First-principles data

CrSeI (space group P2_1/m, monoclinic), Se-site Sb (SbSe), 1/8 substitution; hybrid DFT (HSE06) (remark: doubtful: it includes the strain energy of another functional's geometry); ΔE_sub: 2.48 eV
rutile GeO2 (space group P4_2/mnm, tetragonal), Ge-site Pt (PtGe), 1/8 substitution; PET-OMat-S (machine-learned potential); ΔE_sub: 3.46 eV
CsCl-type NiAl, Ni-site Si (SiNi), 1/16 substitution; DFT (LDA) (remark: doubtful: it includes the strain energy of another functional's geometry); ΔE_sub: 2.16 eV
Mg2MoPd9 (space group P4/mmm, tetragonal), Mg-site Zn (ZnMg), 1/8 substitution; PET-OMat-S (machine-learned potential); ΔE_sub: 0.62 eV
La2AsSe (space group P4/mmm, tetragonal), Se-site Te (TeSe), 1/8 substitution; hybrid DFT (HSE06) (remark: doubtful: it includes the strain energy of another functional's geometry); ΔE_sub: 1.02 eV
ringwoodite (Mg2SiO4), Si-site Te (TeSi), 1/8 substitution; MACE-MPA-0 (machine-learned potential); ΔE_sub: 5.79 eV
VMo2S4 (space group P-1), Cr substituting for V, 1 in 4; DFT (r2SCAN) (remark: doubtful: it includes the strain energy of another functional's geometry); ΔE_sub: 0.58 eV
GaAl2C (space group P6_3/mmc, hexagonal), Al-site Sn (SnAl), 1/36 substitution; MACE-MPA-0 (machine-learned potential); ΔE_sub: 1.75 eV
Mg3ZrIr4 (space group P4/mmm, tetragonal), Ir-site Pt (PtIr), 1/16 substitution; hybrid DFT (HSE06); ΔE_sub: -0.98 eV
La3Bi2S (space group P-3m1, trigonal), S-site Se (SeS), 1/4 substitution; SOGGA (remark: doubtful: it includes the strain energy of another functional's geometry); ΔE_sub: 0.24 eV
A15 V3Sb (space group Pm-3n, cubic), Sb-site Ga (Ga_{Sb}), 1/8 substitution; rev-vdW-DF2 (remark: doubtful: it includes the strain energy of another functional's geometry); ΔE_sub: -0.09 eV
BaPdRhGe2 (space group I-4m2, tetragonal), Pd-site Au (AuPd), 1/5 substitution; r2SCAN+SOC (remark: doubtful: it includes the strain energy of another functional's geometry); ΔE_sub: 0.94 eV